Crystal  Symmetry  Functional  Magnetic moment per atom [μB per atom]
trigonal Zn4In8Se15S  P3m1  DFT (r2SCAN)  0.00